Simulation summary

trigonal Ba$_2$Pd$_4$InSn (space group P$\bar{3}$m1) by r2SCAN => bulk modulus B$_0$ 56 GPa
monoclinic Ti$_8$CuSb$_2$ (space group C2/m) by r2SCAN => plasma energy 1.64 eV, √⟨v_F²⟩ 1.56 ×10⁵ m/s, ρ·λ 30.7 ×10⁻¹⁶ Ω m², ħω_p,min 1.35 eV, maximum Drude plasma frequency 1.78 eV, ρλ product along the best axis 26.1 ×10⁻¹⁶ Ω m²
monoclinic RhICl$_2$ (space group C2/m) by r2SCAN => band gap E$_g$ neglecting spin-orbit coupling (r2SCAN) 1.16 eV
tetragonal NbVNi$_2$ (space group P4/mmm) by r2SCAN => DOS(E$_F$) 0.93 per eV per atom
hexagonal Nb$_2$VCo$_3$ (space group P6$_3$/mmc) by r2SCAN => plasma energy 2.76 eV, √⟨v_F²⟩ 2.02 ×10⁵ m/s, ρ·λ 14.4 ×10⁻¹⁶ Ω m², ħω_p,min 2.62 eV, maximum Drude plasma frequency 3.02 eV, ρλ product along the best axis 12.6 ×10⁻¹⁶ Ω m²
rhombohedral Cd$_2$Pd$_3$O$_8$ (space group R$\bar{3}$m) by r2SCAN => Pd–O nearest-neighbor distance 2.01 Å, Cd–O nearest-neighbor distance 2.23 Å
trigonal Cs$_2$LiIrCl$_6$ (space group P$\bar{3}$m1) by r²SCAN+rVV10 => electron density-of-states effective mass 5.9 mₑ, effective DOS N$_c$ (T = 300 K) 3.6e+20 cm^-3, energy separation to the next conduction band 0.20 eV, hole effective mass 3.9 mₑ, hole density-of-states effective mass 7.3 mₑ, effective DOS N$_v$ (T = 300 K) 4.9e+20 cm^-3
Y2CrC2 (space group C2/m) by r2SCAN => average QTAIM charge of Y 1.68 e, average QTAIM charge of Cr 0.53 e, average QTAIM charge of C -1.95 e